Within r2SCAN meta-GGA, Na2Mg6(CO3)7 (P-3c1) is found to have a net magnetic moment μ of 0.00 μ_B/atom.
yttrium scandate (No. 185) was studied in r2SCAN meta-GGA, where its net magnetic moment μ equals 0.00 μ_B/atom.
Within r²SCAN+D4, LaIBr (No. 160) (remark: the magnetic order is undecided) is found to have a net magnetic moment μ of 0.33 μ_B/atom.
zeolite Li-A(BW) (LiAlSiO₄·H₂O) was studied in r²SCAN+rVV10, where its net magnetic moment μ equals 0.00 μ_B/atom.
Within HSE06 hybrid DFT, W₅O₂N₆ (No. 186) is found to have a net magnetic moment μ of 0.00 μ_B/atom.
Ca₆La₄Fe₄Nb₄As₃PN₁₂S₂ (No. 38) was studied in DFT (PBEsol), where its net magnetic moment μ equals 0.00 μ_B/atom.
FeSi₃O₈ (No. 3) was studied in r²SCAN+U, where its net magnetic moment μ equals 0.00 μ_B/atom.
Within r²SCAN+U, AgFe₂OF₅ (No. 51) is found to have a net magnetic moment μ of 0.00 μ_B/atom.